{"formula": "Cu₂InN", "sg": "No. 166", "xc": "SevenNet-l3i5 (machine-learned potential)", "shear modulus (Hill average) [GPa]": 14.11, "Young's modulus (Hill average) [GPa]": 40.41, "elastic constant C11 [GPa]": 114.5, "elastic constant C12 [GPa]": 93.15, "elastic constant C13 [GPa]": 87.82, "elastic constant C33 [GPa]": 120.1}
{"formula": "V₂CGe MAX phase", "case": "at 9 GPa", "xc": "HSE06 hybrid DFT", "calculated band gap [eV]": 0.00, "experiment": "V2CGe (MAX phase, P63/mmc) at ambient pressure: band gap = 0 eV (a metal, no gap)"}
{"formula": "Ag₃In₂Ge", "sg": "No. 191", "xc": "DFT (PBEsol)", "volume [Å³/atom]": 21.5}
{"formula": "MgZr3P", "sg": "Pm-3m", "xc": "MS2", "remark": "doubtful: it includes the strain energy of another functional's geometry", "formation energy [eV/atom]": -0.36}
{"formula": "NiC₂N₂SeS", "sg": "No. 8", "case": "-1.5% [010] uniaxial strain", "xc": "DFT-LDA", "largest spin moment on one atom [μB]": 1.232}
{"formula": "SrMg₂O₃", "sg": "No. 71", "xc": "WC", "volume [Å³/atom]": 12.3}
{"formula": "Ca2Ag3Au", "sg": "R-3m", "xc": "r2SCAN+rVV10", "formation energy [eV/atom]": -0.35}
{"formula": "Si₂Sn", "sg": "No. 129", "xc": "DFT-LDA", "density of states within about 0.2 eV of the Fermi level [states/eV per atom]": 0.317}
{"formula": "Ge₂Sn₃Si₂C", "sg": "No. 38", "xc": "r2SCAN meta-GGA", "calculated band gap [eV]": 0.00}
{"formula": "Li₂YAlSe₂S₂", "sg": "No. 5", "xc": "HSE06 hybrid DFT", "formation energy [eV/atom]": -1.54}
{"formula": "BaPbSn2F8", "sg": "Imm2", "xc": "HSE06 hybrid DFT", "hole mass (harmonic mean over directions) [m_e]": 2.079, "highest zone-centre vibration of the computed cell [cm⁻¹]": 371.9, "energy of mixing from BaSnF4 and PbSnF4 in the Amm2 structure [meV/atom]": 2.960}
{"formula": "ScPdAuSn", "sg": "No. 216", "case": "lattice fixed to that of ScPdCuSn", "xc": "WC", "calculated band gap [eV]": 0.00}
{"formula": "Cs3RbTlBr5", "sg": "P1", "xc": "HSE12s", "volume [Å³/atom]": 45.7}
{"formula": "ZnSiN₂", "sg": "No. 160", "case": "at 9 GPa", "xc": "QSGW", "calculated band gap [eV]": 3.07}
{"formula": "SrHfO₃", "sg": "No. 148", "case": "+2% (0001) biaxial strain, out-of-plane dimension fixed", "xc": "DFT (PBEsol)", "lowest optical phonon at the zone centre (negative if imaginary) [cm⁻¹]": 107.5, "mean electronic relative permittivity": 3.928, "long-wavelength refractive index (mean over directions)": 1.982, "birefringence (extraordinary less ordinary index)": -0.113}
{"formula": "MoNi₅", "sg": "No. 65", "xc": "r2SCAN meta-GGA", "lowest optical phonon at the zone centre (negative if imaginary) [cm⁻¹]": 168.0}
{"formula": "Ge₂SiN₄", "sg": "No. 227", "case": "+1% biaxial strain parallel to (111)", "xc": "r2SCAN meta-GGA", "energy relative to the unstrained cell [meV/atom]": 4.021, "mean in-plane stress, positive in tension [GPa]": 6.763}
{"formula": "Ga4AlP5", "sg": "I-4", "xc": "r2SCAN meta-GGA", "remark": "without LO-TO splitting", "highest zone-center phonon frequency [cm-1]": 436}
{"formula": "Sr5N2S2", "sg": "C2/m", "xc": "mBEEF", "formation energy [eV/atom]": -1.36}
{"formula": "Ti₂PtAu", "sg": "No. 65", "xc": "HSE06 hybrid DFT", "remark": "doubtful: it includes the strain energy of another functional's geometry", "formation energy [eV/atom]": -0.63}
{"formula": "ordered Ta₀.₅Nb₀.₅Co₂Al₃", "sg": "No. 139", "xc": "PET-OMat-S (machine-learned potential)", "volume [Å³/atom]": 13.3}
{"formula": "RbPN₂", "sg": "No. 227", "xc": "PET-OMat-S (machine-learned potential)", "volume [Å³/atom]": 13.4}
{"formula": "TaMoInC", "sg": "No. 164", "xc": "DFT (PBEsol)", "lowest optical phonon at the zone centre (negative if imaginary) [cm⁻¹]": 60.79, "resistivity from phonons at 300 K (in the basal plane) [μΩ cm]": 25.85, "resistivity from phonons at 300 K (along c) [μΩ cm]": 194.9, "electron-phonon coupling constant λ": 0.610, "electrons' mean free path at 300 K [nm]": 4.118}
{"formula": "TaMoCN", "sg": "Pmm2", "xc": "HSE12", "calculated band gap [eV]": 0.00}